ZrCo₃O₅ (Pca2₁, no. 29) by r2SCAN+U -> ρ 5.53 g/cm^3, energy relative to the most stable decomposition products 26 meV atom⁻¹
SbS₂ (C2/m, no. 12), NSP calculation by r2SCAN+rVV10 -> ρ 4.00 g/cm^3, atomisation energy per atom 3.14 eV per atom
Zn₂Y₂Se₅ (P-4m2, no. 115) by r2SCAN+rVV10 -> ρ 5.41 g/cm^3, energy relative to the most stable decomposition products 23 meV atom⁻¹, atomisation energy per atom 4.40 eV per atom
VTaTi₂N₆ (P4mm, no. 99), NSP calculation by r2SCAN meta-GGA -> ρ 4.80 g/cm^3, atomisation energy per atom 6.33 eV per atom
As8O21 (C2), no spin by r2SCAN meta-GGA -> ρ 4.36 g/cm^3, atomisation energy per atom 3.90 eV per atom
Y₂GeAs₂ (P3m1, no. 156) by r2SCAN meta-GGA -> ρ 5.41 g/cm^3, energy relative to the most stable decomposition products 181 meV atom⁻¹, atomisation energy per atom 4.84 eV per atom, DOS at the Fermi level 0.15 per eV per atom
SnFeAs (P-3m1, no. 164) by r2SCAN+rVV10 -> ρ 7.02 g/cm^3, energy relative to the most stable decomposition products 35 meV atom⁻¹, atomisation energy per atom 3.87 eV per atom, DOS at the Fermi level 0.42 per eV per atom
CoSr₄N₃ (P2₁/c, no. 14) by r2SCAN meta-GGA -> ρ 4.51 g/cm^3, energy relative to the most stable decomposition products 23 meV atom⁻¹, atomisation energy per atom 3.95 eV per atom
BiB₃O₆ (BiBO) (C2, no. 5) by r2SCAN+rVV10 -> ρ 5.18 g/cm^3, energy relative to the most stable decomposition products 37 meV atom⁻¹, atomisation energy per atom 6.19 eV per atom; vs measured: density 4.8969 g/cm³ (single crystal)
Ni₉ZrHf₂ (P6₃/mmc, no. 194) by r2SCAN meta-GGA -> ρ 10.67 g/cm^3, energy relative to the most stable decomposition products 8 meV atom⁻¹, atomisation energy per atom 5.50 eV per atom, DOS at the Fermi level 0.29 per eV per atom
Th3TlC (Pm-3m) by r2SCAN meta-GGA -> ρ 11.46 g/cm^3, energy relative to the most stable decomposition products 26 meV atom⁻¹, atomisation energy per atom 5.81 eV per atom, DOS at the Fermi level 0.87 per eV per atom
WFrCl₇ (P-1, no. 2) by r2SCAN meta-GGA -> ρ 3.82 g/cm^3, energy relative to the most stable decomposition products 20 meV atom⁻¹
ScCrSi (P4/nmm) by r2SCAN meta-GGA -> ρ 4.06 g/cm^3, energy relative to the most stable decomposition products -8 meV atom⁻¹, atomisation energy per atom 4.65 eV per atom, DOS at the Fermi level 0.31 per eV per atom
CaCoCrVSe6 (P-1) by r2SCAN meta-GGA -> ρ 5.21 g/cm^3, energy relative to the most stable decomposition products 71 meV atom⁻¹, atomisation energy per atom 3.97 eV per atom, DOS at the Fermi level 0.14 per eV per atom
Zn2FeScO5 (P-3m1) by r2SCAN+U -> ρ 4.97 g/cm^3, energy relative to the most stable decomposition products 23 meV atom⁻¹
Ag₃B₂ (P-3, no. 147) by r2SCAN meta-GGA -> ρ 8.20 g/cm^3, energy relative to the most stable decomposition products 228 meV atom⁻¹, atomisation energy per atom 3.97 eV per atom, DOS at the Fermi level 0.16 per eV per atom
Al₂BeAs₂Te (P3m1, no. 156) by r2SCAN+rVV10 -> ρ 4.16 g/cm^3, energy relative to the most stable decomposition products 16 meV atom⁻¹, atomisation energy per atom 3.88 eV per atom
Fe₈NbZr₂Sc (P3m1, no. 156) by r2SCAN+rVV10 -> ρ 7.37 g/cm^3, energy relative to the most stable decomposition products 16 meV atom⁻¹, atomisation energy per atom 5.34 eV per atom, DOS at the Fermi level 0.58 per eV per atom
Zr₂Hf₆C (R-3m, no. 166) by r2SCAN meta-GGA -> ρ 11.30 g/cm^3, energy relative to the most stable decomposition products 29 meV atom⁻¹, atomisation energy per atom 6.59 eV per atom, DOS at the Fermi level 0.59 per eV per atom
SrRh5Ge3 (P63/m), no spin by r2SCAN meta-GGA -> ρ 9.31 g/cm^3, atomisation energy per atom 5.17 eV per atom, DOS at the Fermi level 0.465 per eV per atom
Ni2ZrS4 (P21/m) by r2SCAN+rVV10 -> ρ 4.91 g/cm^3, energy relative to the most stable decomposition products 39 meV atom⁻¹, atomisation energy per atom 5.03 eV per atom, DOS at the Fermi level 0.24 per eV per atom
TiSc₂N₃ (I4/mmm, no. 139) by r2SCAN meta-GGA -> ρ 4.67 g/cm^3, energy relative to the most stable decomposition products 22 meV atom⁻¹, atomisation energy per atom 6.60 eV per atom, DOS at the Fermi level 0.23 per eV per atom
ε-thulium sesquisulfide by r2SCAN meta-GGA -> ρ 5.97 g/cm^3, energy relative to the most stable decomposition products 13 meV atom⁻¹; vs measured: Tm2S3 (Ho2S3 type, P21/m): density 6.27 g/cm³
Al₂Zn₃Ni₈Sc₃ (Pm-3m, no. 221) by r2SCAN meta-GGA -> ρ 6.82 g/cm^3, energy relative to the most stable decomposition products 43 meV atom⁻¹, atomisation energy per atom 4.27 eV per atom, DOS at the Fermi level 0.60 per eV per atom
Ta₃TiC (Pm, no. 6) by r2SCAN meta-GGA -> ρ 13.15 g/cm^3, energy relative to the most stable decomposition products 46 meV atom⁻¹, atomisation energy per atom 7.63 eV per atom, DOS at the Fermi level 0.70 per eV per atom
SrCrTiO6 (P-1), no spin by r2SCAN meta-GGA -> ρ 3.80 g/cm^3, atomisation energy per atom 5.75 eV per atom
Mn₃V₃C₄ (C2/m, no. 12) by r2SCAN meta-GGA -> ρ 5.94 g/cm^3, energy relative to the most stable decomposition products 51 meV atom⁻¹, atomisation energy per atom 5.76 eV per atom, DOS at the Fermi level 0.42 per eV per atom
LaW4N5 (P4/mmm) by r2SCAN meta-GGA -> ρ 12.59 g/cm^3, atomisation energy per atom 6.82 eV per atom, DOS at the Fermi level 0.204 per eV per atom
RuCo₂Mg₃ (P-3m1, no. 164) by GGA-PBEsol -> ρ 5.65 g/cm^3, energy relative to the most stable decomposition products 266 meV atom⁻¹, DOS at the Fermi level 0.53 per eV per atom
RuCu₃O₄ (Cmmm, no. 65) by r2SCAN meta-GGA -> ρ 5.84 g/cm^3, energy relative to the most stable decomposition products 133 meV atom⁻¹, atomisation energy per atom 4.37 eV per atom, DOS at the Fermi level 0.40 per eV per atom
Y2Ti2Si3 (C2/c) by r2SCAN meta-GGA -> ρ 4.45 g/cm^3, DOS at the Fermi level 0.60 per eV per atom
Ga2Mo3O12 (Pbcn), no spin by r2SCAN+U -> ρ 3.79 g/cm^3